Computed values

Crystal	Space group	Case	Method	Electron affinity χ [eV]
HgZnS2	-	(100) film, about 10 Å thick (on the ordered crystal's own axes), with Se for the outermost S	DFT-HSE06	4.03
Li2HfCl6	R-3, No. 148	two-dimensional structure, 3 layers	vdW-DF2	4.19